1. ZrO2 (polar orthorhombic, No. 29) doped with Ba and Mo on 3.12% and 3.12% of the cation sites respectively, unstressed, one Zr30BaMoO64 special quasi-random structure, single-domain, long axis labelled 1, positive 3 along the polarization relative to the fluorite parent phase: PBEsol (remark: not checked against measurements) d33,f (clamped film, along c) -6.19 pm/V
2. Pca2_1 Hf0.5Zr0.5O2:(Gd,Ti) with 6.25% Gd and 3.12% Ti on the cation sublattice and 1.56% charge-compensating V_O on the O sublattice, unstressed, one Zr15Hf14Gd2TiO63 special quasi-random structure, single-domain, long axis labelled 1, positive 3 along the polarization relative to the fluorite parent phase: r2SCAN+rVV10 (remark: not checked against measurements; functionals disagree widely) d33,f (clamped film, along c) -3.19 pm/V
3. HfO2 (polar orthorhombic, No. 29) doped with Sc and V on 6.25% and 6.25% of the cation sites respectively, unstressed, one Hf28Sc2V2O64 special quasi-random structure, single-domain, long axis labelled 1, positive 3 along the polarization relative to the fluorite parent phase: r2SCAN (remark: not checked against measurements) d33,f (clamped film, along c) -5.29 pm/V
4. polar orthorhombic (Pca21) Hf0.5Zr0.5O2 with La on 12.5% of the cation sites and Mo on 6.25% of the cation sites, stress-free, one quasi-random Hf13Zr13La4Mo2O64 cell, single domain, axis 1 the long one and 3 along the polarization as counted from fluorite: PBEsol (remark: not checked against measurements) d33,f (clamped film, along c) -5.51 pm/V
5. calcium-doped wurtzite ZnS (41.7% of cation sites), stress-free, Zn28Ca20S48 SQS supercell, one configuration, monodomain: r2SCAN+rVV10 (remark: not checked against measurements) d33,f (clamped film, along c) 19.71 pm/V